When VRuCo2 (P4/mmm) is calculated with BEEF-vdW, the K0 is 247 GPa. When BaOs2O6 (P-31m) is calculated with BEEF-vdW, the N(E) within ~0.2 eV of EF is 0.617 states/eV per atom. When Cd4SSeTe2 (P-42m) (+6.75% shear strain between [001] and [100]) is calculated with PET-OMAD-S+D3(BJ) (machine-learned potential) (remark: without LO-TO splitting), the highest optical phonon frequency at Γ is 261 cm⁻¹. When Ta2W2Re (I4mm) is calculated with LDA, the N(E) within ~0.2 eV of EF is 0.343 states/eV per atom. When Fr2Mn2BrCl5 (Amm2) (uniaxial strain ∥ [100]: +2.4%) is calculated with HSE06 (remark: not the ground state), the average volume per atom is 32.5 Å³ per atom. We ran r2SCAN on LuCoC2 (Amm2) ([001], [010] shear strain component = +2.25%) and found that its lowest optical phonon frequency at Γ (imaginary shown as negative) is 172.1 cm⁻¹. We ran PET-OMat-S (machine-learned potential) on FePd (I41/amd) ((001) biaxial strain, ε = -0.5%) and found that its lowest optical phonon frequency at Γ (imaginary shown as negative) is 151.1 cm⁻¹. When ZnAl2GeN4 (Pm) is calculated with r2SCAN, the lattice parameter a is 5.092 Å, the length of lattice vector b is 3.118 Å, the unit cell dimension c is 5.498 Å, the density is 4.718 g/cm³, the average nearest-neighbor distance ⟨dNN⟩ is 1.867 Å and the lattice angle β of the conventional cell is 90.03 deg. When In2GaAl2Sb5 (I-4m2) is calculated with evGW@r²SCAN, the theoretical minimum vertical band gap is 1.179 eV. We ran AFQMC on ordered AlP0.5As0.5 (Pmc21) and found that its E_coh is 4.107 eV atom⁻¹. When Ca2VO3 (Immm) is calculated with PBEsol+U+SOC, the highest spin magnetic moment among all atomic sites is 2.575 μ_B and the maximum on-site orbital magnetic moment (absolute value) is 0.043 μ_B. We ran r²SCAN+SOC on Pt3Pd (Pm-3m) (on the lattice of Pt3Ag) and found that its N(E) within ~0.2 eV of EF is 1.554 states/eV per atom. We ran r2SCAN on AuCu2Sn (I-4m2) and found that its intrinsic resistivity at 300 K is 12.1 μΩ·cm. When La3Y3Au4Zn2 (I4/mmm) is calculated with PBEsol, the heat of formation is -0.62 eV atom⁻¹. When CaMgS2 (R-3m) is calculated with PBEsol, the theoretical minimum vertical band gap is 3.599 eV. We ran PBEsol on Mg2AuCu (Fm-3m) (remark: without LO-TO splitting) and found that its highest optical phonon frequency at Γ is 275 cm⁻¹.